When a (110) slab of C2/c FeSiO<sub>3</sub> clinopyroxene is calculated with r2SCAN+U (remark: with the H2O split), the adsorption energy of H2O on a metal or metalloid ion is -1.10 eV and the adsorption energy of H2O on a metal or metalloid ion less that of NH3 is -0.11 eV.

When the (110) surface of alpha-MnMoO4-type CrVO4 (C2/m) is calculated with r2SCAN+U, the adsorption energy of H2O on a metal or metalloid ion is -1.02 eV, the adsorption energy of NH3 on a metal or metalloid ion is -1.34 eV and the adsorption energy of H2O on a metal or metalloid ion less that of NH3 is 0.32 eV.

When a (100) slab of monoclinic iridium vanadium oxide (IrV<sub>3</sub>O<sub>9</sub>) (No. 15) is calculated with r2SCAN+U, the adsorption energy of H2O on a metal or metalloid ion is -1.23 eV, the adsorption energy of NH3 on a metal or metalloid ion is -1.29 eV and the adsorption energy of H2O on a metal or metalloid ion less that of NH3 is 0.06 eV.

We ran DFT-r2SCAN on a (110) slab of triclinic CaZrGeO<sub>5</sub> (No. 2) (remark: with the H2O split) and found that its adsorption energy of H2O on a metal or metalloid ion is -1.47 eV and its adsorption energy of H2O on a metal or metalloid ion less that of NH3 is -0.29 eV.

We ran r2SCAN+U on the (100) surface of CrSnAsO6 (P42nm) and found that its adsorption energy of H2O on a metal or metalloid ion is -1.58 eV, its adsorption energy of NH3 on a metal or metalloid ion is -1.89 eV and its adsorption energy of H2O on a metal or metalloid ion less that of NH3 is 0.31 eV.

When a (111) slab of cubic zinc molybdenum oxide (ZnMo<sub>2</sub>O<sub>4</sub>) (No. 227) is calculated with r2SCAN+U (remark: with the H2O split), the adsorption energy of H2O on a metal or metalloid ion is -1.87 eV and the adsorption energy of H2O on a metal or metalloid ion less that of NH3 is -0.15 eV.

We ran r2SCAN+U on a (010) slab of monoclinic gadolinium tungsten oxide (Gd<sub>2</sub>W<sub>4</sub>O<sub>15</sub>) (No. 14) and found that its adsorption energy of H2O on a metal or metalloid ion is -1.40 eV, its adsorption energy of CO on a metal or metalloid ion is -0.51 eV and its adsorption energy of CO on a metal or metalloid ion less that of H2O is 0.89 eV.

When the (001) surface of V3O5 (P2/c) is calculated with r2SCAN+U (remark: with the H2O split), the adsorption energy of H2O on a metal or metalloid ion is -1.57 eV and the adsorption energy of CO on a metal or metalloid ion less that of H2O is 0.82 eV.

We ran DFT-r2SCAN on a (010) slab of orthorhombic thallium calcium oxide (Tl<sub>2</sub>Ca<sub>3</sub>O<sub>6</sub>) (No. 55) and found that its adsorption energy of H2O on a metal or metalloid ion is -1.24 eV, its adsorption energy of CO on a metal or metalloid ion is -0.32 eV and its adsorption energy of CO on a metal or metalloid ion less that of H2O is 0.92 eV.

When a (010) slab of fergusonite NdNbO<sub>4</sub> is calculated with DFT-r2SCAN, the adsorption energy of H2O on a metal or metalloid ion is -1.04 eV, the adsorption energy of NH3 on a metal or metalloid ion is -0.97 eV and the adsorption energy of H2O on a metal or metalloid ion less that of NH3 is -0.06 eV.

We ran DFT-r2SCAN on a (011) slab of mcbirneyite (Cu<sub>3</sub>V<sub>2</sub>O<sub>8</sub>) and found that its adsorption energy of H2O on a metal or metalloid ion is -0.74 eV, its adsorption energy of CO on a metal or metalloid ion is -0.72 eV and its adsorption energy of CO on a metal or metalloid ion less that of H2O is 0.02 eV.

We ran r2SCAN+U on a (01-12) slab of MgMnO<sub>3</sub> ilmenite (on: cation) and found that its adsorption energy of H2O on a metal or metalloid ion is -1.21 eV, its adsorption energy of NH3 on a metal or metalloid ion is -1.39 eV and its adsorption energy of H2O on a metal or metalloid ion less that of NH3 is 0.17 eV.

When a (20-1) slab of monoclinic Al<sub>4</sub>GeO<sub>8</sub> (No. 12) is calculated with DFT-r2SCAN, the adsorption energy of H2O on a metal or metalloid ion is -1.60 eV, the adsorption energy of NH3 on a metal or metalloid ion is -1.64 eV and the adsorption energy of H2O on a metal or metalloid ion less that of NH3 is 0.04 eV.

We ran DFT-r2SCAN on a (001) slab of monoclinic zirconium tin oxide (Zr<sub>3</sub>SnO<sub>8</sub>) (No. 3) (on: cation) (remark: with the H2O split) and found that its adsorption energy of H2O on a metal or metalloid ion is -1.73 eV and its adsorption energy of H2O on a metal or metalloid ion less that of NH3 is -0.16 eV.

When the (0001) surface of Sm6NpO12 (R-3) is calculated with DFT-r2SCAN (remark: with the H2O split), the adsorption energy of H2O on a metal or metalloid ion is -1.61 eV and the adsorption energy of H2O on a metal or metalloid ion less that of NH3 is -0.87 eV.

When a (121) slab of orthorhombic samarium chromium oxide (SmCrO<sub>3</sub>) (No. 62) is calculated with r2SCAN+U (remark: with the H2O split), the adsorption energy of H2O on a metal or metalloid ion is -2.27 eV and the adsorption energy of H2O on a metal or metalloid ion less that of NH3 is -0.83 eV.

When a (42-1) slab of monoclinic Y<sub>2</sub>MoO<sub>6</sub> is calculated with DFT-r2SCAN (remark: with the H2O split), the adsorption energy of H2O on a metal or metalloid ion is -2.09 eV and the adsorption energy of CO on a metal or metalloid ion less that of H2O is 1.58 eV.

We ran DFT-r2SCAN on a (010) slab of monoclinic zirconium vanadium oxide (ZrVO<sub>4</sub>) (No. 13) and found that its adsorption energy of H2O on a metal or metalloid ion is -1.04 eV, its adsorption energy of NH3 on a metal or metalloid ion is -1.16 eV and its adsorption energy of H2O on a metal or metalloid ion less that of NH3 is 0.12 eV.

We ran r2SCAN+U on the (010) surface of BaGd2NiO5 (Immm) (remark: with the H2O split) and found that its adsorption energy of H2O on a metal or metalloid ion is -1.67 eV and its adsorption energy of CO on a metal or metalloid ion less that of H2O is 1.35 eV.

We ran DFT-r2SCAN on a (101) slab of tetragonal rubidium tantalum oxide (Rb<sub>8</sub>Ta<sub>6</sub>O<sub>19</sub>) (No. 87) and found that its adsorption energy of H2O on a metal or metalloid ion is -1.19 eV, its adsorption energy of NH3 on a metal or metalloid ion is -0.56 eV and its adsorption energy of H2O on a metal or metalloid ion less that of NH3 is -0.63 eV.

When a (010) slab of γ-Fe<sub>2</sub>WO<sub>6</sub> is calculated with r2SCAN+U, the adsorption energy of H2O on a metal or metalloid ion is -1.07 eV, the adsorption energy of CO on a metal or metalloid ion is -0.42 eV and the adsorption energy of CO on a metal or metalloid ion less that of H2O is 0.65 eV.

We ran DFT-r2SCAN on a (101) slab of tetragonal barium cobalt oxide (Ba<sub>3</sub>CoO<sub>5</sub>) (No. 140) (on: cation) (remark: with the H2O split) and found that its adsorption energy of H2O on a metal or metalloid ion is -2.79 eV.

When a (001) slab of monoclinic Li<sub>4</sub>CoSbO<sub>6</sub> (No. 5) (on: cation) is calculated with r2SCAN+U, the adsorption energy of H2O on a metal or metalloid ion is -1.10 eV and the adsorption energy of NH3 on a metal or metalloid ion is -0.68 eV.

We ran DFT-r2SCAN on a (11-22) slab of trigonal BaMnTeO<sub>6</sub> (No. 149) (on: cation) (remark: with the H2O split) and found that its adsorption energy of H2O on a metal or metalloid ion is -1.46 eV and its adsorption energy of CO on a metal or metalloid ion less that of H2O is 0.98 eV.